Simulation summary

formula & symmetry & case & functional & remark & formation enthalpy [eV] \\
\hline
Ag₆ZnSn₂ & Immm & neutral silver vacancy (V_Ag) (10-fold site), 27-atom cell, from the pure elements & r2SCAN+rVV10 & - & 0.72 \\
PbSnO3 & C2/c & neutral Pb-on-Sn antisite (site 1 of 2), 40-atom cell, from the pure elements & r2SCAN+rVV10 & - & 2.93 \\
In₂Ga₂AlN₅ & Cm & neutral interstitial gallium (Gaᵢ), 30-atom cell, from the pure elements & r2SCAN meta-GGA & - & 6.75 \\
In₄GaP₂As₃ & P1 & neutral antisite gallium on the phosphorus sublattice (Ga_P) (next to 2 Ga and 2 In), 30-atom cell, from the pure elements & PET-OMat-S (machine-learned potential) & - & 1.60 \\
CaY₂ZrP₄ & P2/m & neutral yttrium vacancy (V_Y) (site 1 of 2), 32-atom cell, from the pure elements & r2SCAN meta-GGA & - & 6.82 \\
Co₃Pd₂Ni₅ & Cm & neutral antisite cobalt on the palladium sublattice (Co_Pd) (next to 5 Co, 3 Ni and 5 Pd), 30-atom cell, from the pure elements & HSE06 hybrid DFT & doubtful: it includes the strain energy of another functional's geometry & -0.77 \\
NaSrLaBr₆ & P3 & neutral interstitial sodium (Naᵢ), 27-atom cell, from the pure elements & PBEsol+D3 & doubtful: it includes the strain energy of another functional's geometry & -0.10 \\
Rb₂NaP & P6₃/mmc & neutral phosphorus vacancy (V_P), 32-atom cell, from the pure elements & r2SCAN meta-GGA & - & 2.95 \\
CsCO₃ & R3̄c & neutral carbon vacancy (V_C), 40-atom cell, from the pure elements & DFT (PBEsol) & doubtful: the cells may be in different spin or electronic states, so their differences needn't come from the stated change & 4.71 \\
La₂Pd₃AuAs₄ & P4̄m2 & neutral interstitial oxygen atom (Oᵢ), 30-atom cell, from the pure elements & AM05 & doubtful: it includes the strain energy of another functional's geometry & -1.77 \\
Mn₂Fe₂Co & I4/mmm & neutral antisite cobalt on the iron sublattice (Co_Fe), 25-atom cell, from the pure elements & vdW-DF2 & doubtful: it includes the strain energy of another functional's geometry & 0.41 \\
Zr₄AlN₃ & P6₃/mmc & neutral nitrogen vacancy (V_N) (site 1 of 2), 48-atom cell, from the pure elements & HSE06 hybrid DFT & doubtful: it includes the strain energy of another functional's geometry & 3.49 \\
ordered Sn₀.₀₆₂₅Ge₀.₁₈₇₅Si₀.₇₅ & Cm & neutral antisite tin on the germanium sublattice (Sn_Ge) (site 3 of 3), 48-atom cell, from the pure elements & DFT (PBEsol) & - & 0.47 \\
RbMgIrCl₆ & P312 & neutral interstitial magnesium (Mgᵢ), 27-atom cell, from the pure elements & r2SCAN+rVV10 & - & -0.69 \\
Rb₂CaThSe₄ & P2/m & neutral selenium vacancy (V_Se) (next to 1 Ca and 2 Th), 32-atom cell, from the pure elements & PET-OMat-S (machine-learned potential) & - & 4.56 \\
WMoS2Te2 & - & neutral S-on-Te antisite (next to 2 Mo and 1 W) in a sheet, 36-atom cell, from the pure elements & DFT (PBEsol) & - & -1.44 \\